First-principles data

| formula | space group | system | theory | remark | result |
|---|---|---|---|---|---|
| ordered Hf0.5Zr0.5O2 | Pc | Rh_Hf, ordered phase of the alloy, minimum-energy defect configuration at each q | DFT (r2SCAN) | the supercell may bias an open shell's anisotropy; not checked against measurements | linear strain dependence of the formation energy under in-plane biaxial tension on (001), defect charge +1, Fermi level pinned at the valence band edge -13 meV/%; strain sensitivity of the charged-state formation energy at the VBM, q = +1, uniaxial tensile stress along [100], signed per unit tensile strain -72 meV/% |
| hexagonal La2O3 | P-3m1 | F on O's site next to a vacancy of La, in its lowest form at each charge | DD-r2SCAN | the supercell may bias an open shell's anisotropy; not checked against measurements | linear strain dependence of the formation energy under in-plane biaxial tension on (001), defect charge -3, Fermi level pinned at the valence band edge -152 meV/%; strain derivative of the defect formation energy for uniaxial stress along [100] (tensile strain positive), charge state -3, EF at the VBM, minimum over defect orientations -29 meV/%; maximum strain derivative of the defect formation energy over orientations, uniaxial tension along [100], charge state -3, Fermi level at the VBM -29 meV/% |
| corundum (Al2O3) | - | O_i-O_i associate, lowest-energy structure taken separately for each charge | DFT (r2SCAN) | the supercell may bias an open shell's anisotropy; not checked against measurements | linear strain dependence of the formation energy under in-plane biaxial tension on (001), defect charge +1, Fermi level pinned at the valence band edge -471 meV/%; strain derivative of the defect formation energy for uniaxial stress along [100] (tensile strain positive), charge state +1, EF at the VBM, minimum over defect orientations -226 meV/%; maximum strain derivative of the defect formation energy over orientations, uniaxial tension along [100], charge state +1, Fermi level at the VBM -103 meV/% |
| alpha-quartz SiO2 | P3221 | C on O's site, in its lowest form at each charge | hybrid DFT (HSE06) | the supercell may bias an open shell's anisotropy; not checked against measurements | linear strain dependence of the formation energy under in-plane biaxial tension on (001), defect charge -1, Fermi level pinned at the valence band edge -45 meV/%; strain derivative of the defect formation energy for uniaxial stress along [100] (tensile strain positive), charge state -1, EF at the VBM, minimum over defect orientations -39 meV/%; maximum strain derivative of the defect formation energy over orientations, uniaxial tension along [100], charge state -1, Fermi level at the VBM -9 meV/% |
| monoclinic HfO2 | P2_1/c | Ni_Hf, lowest-energy structure taken separately for each charge | DD-r2SCAN | the supercell may bias an open shell's anisotropy; not checked against measurements | linear strain dependence of the formation energy under in-plane biaxial tension on (001), defect charge -2, Fermi level pinned at the valence band edge -29 meV/%; strain sensitivity of the charged-state formation energy at the VBM, q = -2, uniaxial tensile stress along [100], signed per unit tensile strain -99 meV/% |
| InGaZnO4 | P2/m | Hf_In-v_In associate, cation-ordered cell, minimum-energy defect configuration for every charge state | HSEsol | the supercell may bias an open shell's anisotropy; not checked against measurements | linear strain dependence of the formation energy under in-plane biaxial tension on (001), defect charge -1, Fermi level pinned at the valence band edge 25 meV/%; strain sensitivity of the charged-state formation energy at the VBM, q = -1, uniaxial tensile stress along [100], signed per unit tensile strain 20 meV/% |
| α-quartz GeO2 | - | v_Ge-H_i associate, lowest-energy structure taken separately for each charge | DD-r2SCAN | the supercell may bias an open shell's anisotropy; not checked against measurements | slope of the defect formation energy versus biaxial strain in the (001) plane (tensile positive) for charge state 0 89 meV/%; strain derivative of the defect formation energy for uniaxial stress along [100] (tensile strain positive), charge state 0, minimum over defect orientations -13 meV/%; strain sensitivity of the defect formation energy under [100] uniaxial tensile stress, signed maximum over orientations (q = 0) 118 meV/% |
| β-gallium oxide | - | Tc dopant on a Ga site, ground-state configuration in each charge state | DD-r2SCAN | the supercell may bias an open shell's anisotropy; not checked against measurements | slope of the defect formation energy versus biaxial strain in the (001) plane (tensile positive) for charge state 0 -104 meV/%; strain derivative of the defect formation energy under uniaxial tension along [100], charge state 0 -10 meV/% |